Calculated properties

r2SCAN+rVV10 run on non-crystalline SiO2 with 4.1 surface OH groups per square nanometer, reaction O-H* + RuO4 → O-RuO3(OH)* at a full inhibitor layer of methanesulfonic acid (bound by MeSO3H + OH* → CH3SO3* + H2O; 3.4 per nm²), less one molecule per cell,, simulation cell cross-section 1.45 nm² (remark: one patch of a glass that a learned potential made; the slab has a lower form) finished: reacting H-O distance at the transition state (shorter of two) = 1.09 Å, longer reacting H-O distance at the transition state = 1.37 Å, reacting Ru–O bond distance at the saddle point = 2.27 Å